Simulation summary

Formula & Symmetry & System & Method & Remark & Result \\
\hline
coherent epitaxial film of Al$_{0.25}$Ga$_{0.75}$N on the (0001) surface of GaN & - & N atom (bonded to 4 Ga at 1.91 to 1.96 Å; 3.2 Å from the defect's centre; 1.6 Å into the GaN from the interface at the Ga face (0001) of GaN) at an N vacancy with added O (charge +1; 1.6 Å into the GaN from the interface at the Ga face (0001) of GaN) in a stack & PBEsol ΔSCF on HSE06 geometries & atoms' shifts narrowly missed their lab check; one small model of the interface; the alloy is an ordered stand-in & core-level N 1s binding-energy shift (relative to the same atom without the defect) 0.43 eV; initial-state part of the N 1s shift (relative to the same atom without the defect) 0.42 eV; final-state (screening) part of the N 1s shift (relative to the same atom without the defect) 0.01 eV \\
Si3N4 on the polar faces of GaN & - & N atom (bonded to 1 H at 1.04 Å, 1 N at 1.52 Å and 2 Si at 1.93 to 1.96 Å; 1.5 Å from the defect's centre; 2.2 Å into the amorphous Si3N4 from the interface at the Ga face (0001) of GaN) at an N dangling bond (backed by two Si and one Ga) (charge +1; 1.4 Å into the amorphous Si3N4 from the interface at the Ga face (0001) of GaN) in a stack & r²SCAN ΔSCF on HSE06 geometries & atoms' shifts narrowly missed their lab check; one small model of the interface & core-level N 1s binding-energy shift (relative to the same atom without the defect) 3.17 eV \\
Si$_3$N$_4$/Al$_{0.25}$Ga$_{0.75}$N (polar faces) & - & N atom (bonded to 1 N at 1.64 Å, 2 Si at 1.77 to 1.82 Å and 1 Ga at 2.06 Å; 2.7 Å from the defect's centre; 1.4 Å into the amorphous Si3N4 from the interface at the metal face (0001) of Al0.25Ga0.75N) at an N dangling bond (backed by two Si and one Ga) (charge +1; 1.3 Å into the amorphous Si3N4 from the interface at the metal face (0001) of Al0.25Ga0.75N) in a stack & HSE06 ΔSCF & atoms' shifts narrowly missed their lab check; one small model of the interface; includes a wider rearrangement of the stack; includes this model's interface dipole & core-level N 1s binding-energy shift (relative to the mean line inside the Al0.25Ga0.75N without the defect) 2.01 eV \\
hydroxylated (001) face of monoclinic-phase ZrO$_2$ bearing 7.5 bridging OH groups per square nanometer & - & N atom (in C6H16HfN2; bonded to 2 C and Hf) of the adsorbed product of the step O-H* + O-Hf(NEtMe)3* → (O)2Hf(NEtMe)2* + HNEtMe (earlier: Hf(NEtMe)4 binds at O-H and loses NEtMe as HNEtMe), at a coverage of 0.93/nm² & r²SCAN ΔSCF on r²SCAN+rVV10 geometries & not checked against measurements; the product may have lower forms & core-level N 1s binding-energy shift (relative to N bonded to 2 C and Hf in gaseous Hf(NEtMe)4) -0.18 eV; initial-state part of the N 1s shift (relative to N bonded to 2 C and Hf in gaseous Hf(NEtMe)4) 0.59 eV; final-state (screening) part of the N 1s shift (relative to N bonded to 2 C and Hf in gaseous Hf(NEtMe)4) -0.77 eV \\
orthorhombic Hf0.5Zr0.5O2 between TiN(111) electrodes & - & N atom (bonded to 2 Ti at 2.10 to 2.16 Å and 3 Zr at 2.16 to 2.26 Å; 2.4 Å from the defect's centre; 1.3 Å outside the electrode's outer plane that the polarization points towards) at a Ti vacancy (in the electrode's outer plane that the polarization points towards) in a stack & PBEsol ΔSCF on r²SCAN geometries & atoms' shifts narrowly missed their lab check; one small model of the interface; atoms move off their sites; the stack's own moments are left out & core-level N 1s binding-energy shift (relative to the same atom without the defect) -0.55 eV; initial-state part of the N 1s shift (relative to the same atom without the defect) -0.58 eV; final-state (screening) part of the N 1s shift (relative to the same atom without the defect) 0.03 eV \\
wurtzite aluminum nitride & - & pair made of Sc substituting for Al and Sc substituting for Al, charge 0, atom: N with 4 Al at 1.91 to 1.94 Å and 1 Sc at 2.88 Å, 2.9 Å from the defect & PBEsol ΔSCF on r²SCAN geometries & such values missed their lab check & core-level N 1s binding-energy shift (relative to the perfect crystal) 0.27 eV \\
wurtzite gallium nitride & P6$_3$mc & pair made of Al substituting for Ga and Si substituting for Ga, charge +1, atom: N with 1 Si at 1.79 Å, 1 Al at 1.95 Å and 2 Ga at 2.02 Å, 1.8 Å from the defect & r²SCAN ΔSCF & such values missed their lab check & core-level N 1s binding-energy shift (relative to the perfect crystal) 0.85 eV; initial-state part of the N 1s shift (relative to the perfect crystal) 0.62 eV; final-state (screening) part of the N 1s shift (relative to the perfect crystal) 0.23 eV \\
Al$_2$SiO$_5$/GaN(0001) & - & N atom (bonded to 1 Si at 1.79 Å and 3 Ga at 1.98 to 2.03 Å; bonded to the added Si; 1.5 Å into the GaN from the interface at the Ga face (0001) of GaN) at a Ga dangling bond (backed by three N) with Si in place of the Ga (charge +1; spin moment 1 μB; 1.0 Å into the GaN from the interface at the Ga face (0001) of GaN) in a stack & PBEsol ΔSCF on HSE06 geometries & atoms' shifts narrowly missed their lab check; one small model of the interface; the mean of any spin-split line & core-level N 1s binding-energy shift (relative to the same atom without the defect) 1.04 eV \\
amorphous SiO$_2$ bearing 4.1 fluorine atoms per square nanometer & - & N atom (bonded to 2 C and Hf; N-C 1.44 to 1.46 Å, N-Hf 2.03 Å) of intact adsorbed HfCp(NMe2)3, at a coverage of 0.69/nm² & r²SCAN ΔSCF on r²SCAN+rVV10 geometries & not checked against measurements; one small patch, and a learned potential made the glass; the surface is metastable, as it has a lower form & core-level N 1s binding-energy shift (relative to N bonded to 2 C and Hf in gaseous HfCp(NMe2)3, a mean over 3 such atoms) 0.70 eV; initial-state part of the N 1s shift (relative to N bonded to 2 C and Hf in gaseous HfCp(NMe2)3, a mean over 3 such atoms) 1.33 eV; final-state (screening) part of the N 1s shift (relative to N bonded to 2 C and Hf in gaseous HfCp(NMe2)3, a mean over 3 such atoms) -0.63 eV \\
SiO2 on Si3N4 & - & N atom (bonded to 1 N at 1.49 Å, 2 Si at 1.81 to 1.88 Å and 1 Al at 1.97 Å; bonded to the added Al; 2.7 Å into the amorphous Si3N4 from the interface) at a Si dangling bond (backed by three N) with Al in place of the Si (charge +2; 1.4 Å into the amorphous Si3N4 from the interface) in a stack & PBEsol ΔSCF on HSE06 geometries & atoms' shifts narrowly missed their lab check; one small model of the interface; atoms move off their sites & core-level N 1s binding-energy shift (relative to the same atom without the defect) 3.61 eV; initial-state part of the N 1s shift (relative to the same atom without the defect) 3.86 eV; final-state (screening) part of the N 1s shift (relative to the same atom without the defect) -0.25 eV \\
fluorinated monoclinic HfO$_2$(001) with 7.6 × 10¹⁴ bridging F atoms/cm² & - & N atom (bonded to N, and to Hf of the surface) of intact adsorbed N2, at a coverage of 0.95/nm² & HSE06 ΔSCF on r²SCAN+rVV10 geometries & not checked against measurements; one of several forms of this termination; the surface is metastable, as it has a lower form; less sure, as electrons probably drifted into a level that the hole pulls down & core-level N 1s binding-energy shift (relative to N bonded to N in gaseous N2) -0.63 eV \\
clean 4H-SiC (11$\bar{2}$0) & - & N atom (bonded to 2 C and Hf, and to Si of the surface; one of 3 alike) of intact adsorbed Hf(NMe2)4, at a coverage of 0.93/nm² & r²SCAN ΔSCF on r²SCAN+rVV10 geometries & not checked against measurements; partly dissociated, with a bond stretched by over 18% & core-level N 1s binding-energy shift (relative to N bonded to 2 C and Hf in gaseous Hf(NMe2)4) 2.09 eV; initial-state part of the N 1s shift (relative to N bonded to 2 C and Hf in gaseous Hf(NMe2)4) 3.53 eV; final-state (screening) part of the N 1s shift (relative to N bonded to 2 C and Hf in gaseous Hf(NMe2)4) -1.44 eV \\